First-principles data

Within r²SCAN, the (100) surface of YRu2CP [Cmcm] (7.5 Å film) is found to have an electron work function of 4.0 eV.
A substitutional Sn impurity at the Rh site in a sheet of RhSbS₃ (1 in 8) was studied in LDA (remark: doubtful), where its electron work function equals 5.1 eV.
Within r²SCAN, Mn₄GaAl₅(010) surface [C2/m] (7.9 Å film) is found to have an electron work function of 4.6 eV.
Nb₇Ru(100) surface [I4/mmm] (6.9 Å film) was studied in HSE06, where its electron work function equals 4.6 eV.
Y₃Te₂Se(100) surface [I4/mmm] (8.4 Å film) was studied in HSE06, where its electron work function equals 3.1 eV.
Within HSE06, In₂Te(100) surface [C2/m] (12.5 Å film) is found to have an electron work function of 4.0 eV.
Hf₂CoN₂(001) surface [I4/mmm] (17.4 Å film) was studied in HSE06 (remark: doubtful: the cells may be in different spin or electronic states, so their differences needn't come from the stated change), where its electron work function equals 2.5 eV.
Within PBEsol, a (001)-cut slab of AuAg₄ (about 10 Å thick ({100} on the underlying cubic axes), with Cu for the outermost Ag) is found to have an electron work function of 4.4 eV.
Within PBEsol, CaNiGe(100) surface [P4/nmm] (10.3 Å film) is found to have an electron work function of 3.3 eV.
A (100)-cut slab of Ti₂Pt₂In (about 7 Å thick (on the ordered crystal's own axes), with Cu for the outermost Pt) was studied in HSE06 (remark: doubtful), where its electron work function equals 4.0 eV.
Within r²SCAN, SrGa₂Al(001) surface [Pnma] (5.7 Å film) (remark: doubtful) is found to have an electron work function of 3.4 eV.
A (101) film of PtIn2 (about 11 Å thick, with Ga for the outermost In) was studied in HSE06, where its electron work function equals 4.4 eV.